Calculated properties

DFT (r2SCAN) predicts that Ba8SnGe3P8 [P1] has a formation energy referenced to the P21/c phases of Ba2GeP2 and Ba2SnP2 of 4.397 meV atom⁻¹.